First-principles data

Ac$_{3}$O$_{4}$ (P$\bar{3}$m1)
functional: r2SCAN
energy of formation: -3.41 eV per atom

Ca$_{2}$Ir$_{2}$Sn (C2/c)
functional: r2SCAN
energy of formation: -0.65 eV per atom

SrY$_{2}$Al$_{8}$C$_{8}$ (P2/m)
functional: r2SCAN
energy of formation: -0.30 eV per atom

two-layer pseudowollastonite (calcium metasilicate)
functional: r2SCAN
energy of formation: -3.26 eV per atom
experiment: formation enthalpy -1580.1 kJ/mol (α-wollastonite, 298 K)